Calculated properties

a free-standing (112) film of 8 cation layers cut from tetragonal (P42/nmc) HfO2, indexed on a 3.6 × 3.6 × 5.2 Å cell, with 3 × (O replaced by 2 F) on each face per 36 Å² cell by r²SCAN+rVV10 (remark: not checked against measurements; it may have no barrier to the lower form; only metastable) → surface stress f along the 5.04 Å cell axis (f > 0 for tension) -0.12 N/m, surface stress perpendicular to the 5.04 Å cell edge (tensile positive) -1.09 N/m, magnitude of the shear component of the surface stress along the 5.04 Å axis 0.18 N/m